compound  symmetry  case  theory  remark  result
Pb-doped InAs (F-43m, 2.8×10²⁰ cm⁻³, 1.56% of In sites substituted)  -  without spin-orbit coupling, r2SCAN+rVV10 cell size and shape kept as before doping, periodically spaced neutral dopants  TASK on r2SCAN geometries  not checked against measurements; dopant states pin the Fermi level, so the carrier count is an estimate  EF − EC 0.596 eV
amorphous In-Ga-Zn oxide (In:Ga:Zn = 3:1:2)  -  O atom (bonded to 1 In, 1 Ga and 2 Zn; 3.44 Å from the defect) at an O vacancy (charge 0; the missing O was bonded to 3 In and 1 Ga; nearest metals In at 1.9 Å, In at 2.1 Å, In at 2.3 Å, Ga at 2.9 Å and Zn at 3.3 Å)  HSE06 on r2SCAN geometries  such values missed their lab check; a learned potential made the glass  C_Q(¹⁷O) -3.52 MHz
Ga dangling bond back-bonded to three N atoms near the interface of SiO2 on the polar faces of Al0.25Ga0.75N  -  0.6 Å into the Al0.25Ga0.75N from interface 1, the metal face, (0001), of Al0.25Ga0.75N against SiO2, total charge 0, reaction: among the atoms of Ga• + H2S, a step that breaks Ga-O and S-H and forms Al-S, Ga-O and O-H  r²SCAN  one path at one site in one model; not checked against measurements  ΔE = E_final − E_initial -0.15 eV
monoclinic ZrO2  P21/c  Au on Zr's site, net spin 0 μB at charge +1 and 1 μB at charge 0  HSE06  one charge is never the lowest (negative U)  ΔQ (+1/0) 3.85 amu^½ Å; largest atomic displacement between the +1 and 0 charge states 0.65 Å
perovskite compound RbNbO3  -  stress-free, space group Amm2, pseudocubic axes a ≤ b ≤ c  r2SCAN+rVV10  the perovskite cell is probably only metastable; one mode may be slightly unstable  unit-cell dimension a 3.987 Å; cell length b 4.124 Å; c lattice parameter 4.124 Å; V per formula unit 67.80 Å3
isolated Hf adatom at the A step of stepped Pt(111) (square microfacet)  -  -  transition-state theory on PBEsol  the same calculation in r2SCAN+rVV10 missed its lab check on barriers; the adatom is metastable, as it's lower once it enters or rearranges the surface; the prefactor is assumed, and may be tenfold off  exchange rate per path for step descent at 25 °C 1.6e+10 s⁻¹; exchange rate per path for step descent at 100 °C 4.4e+10 s⁻¹
MgZn7Se8  F-43m  interstitial As, an ordered alloy, with the pure elements as reservoirs  r2SCAN with HSE06 band edges  a lower state may be missing; not checked against measurements  energy of defect formation with the Fermi level at the gap centre 3.32 eV; defect charge state q (EF at midgap) 1 e
the reaction H2O2* → 2 OH* on Rh(111) precovered with 3.0 PF3 per nm²  -  1.01 nm² cell  harmonic transition-state theory on RPBE//rev-vdW-DF2  -  log10 of the forward rate constant in s⁻¹ at 200 °C 9.7; log10 of the forward rate constant in s⁻¹ at 300 °C 10.1; log10 of the forward rate constant in s⁻¹ at 400 °C 10.5; log10(k_rev/s⁻¹) at 300 °C, per site at unit coverages -9.6
SiO2(101) (α-cristobalite, 4.9 single silanols/nm²)  -  band of the antisymmetric C-H stretch of CH3 bonded to Si (6 modes per cell) at the reacting site after the step O-H* + SiMe3(NMe2) → O-SiMe3* + HNMe2, in-plane cell area of 1.6 nm²  HSE06-D3(BJ)  not checked against measurements; the product may have lower forms  surface-normal component of the infrared intensity per cell 14 km/mol
reaction Al(N(CH3)2)(Me-amd)* → Al(Me-amd)* + N(CH3)2* on Al-terminated Ni2Al3(10-11)  -  Me-amd: N,N'-dimethylacetamidinate  RPBE//rev-vdW-DF2  -  activation energy from the adsorbed reactant 0.88 eV
bare monoclinic HfO2(-111)  -  reaction N2H4 → NHNH2* + H* (dissociative adsorption), 1.31 nm² cell  RPBE//r2SCAN+rVV10  r2SCAN+rVV10 missed its lab check on barriers; a higher saddle may lie on the way  activation energy from the adsorbed state 0.80 eV; relative energy of the TS (separated reactants = 0) -0.15 eV; backward energy barrier 0.00 eV
In3AlAs4  P-43m  Au_{Al}, atomically ordered alloy  r2SCAN+rVV10  this charge state isn't settled  QTAIM charge of the Au atom with the defect in the 0 charge state -0.22 e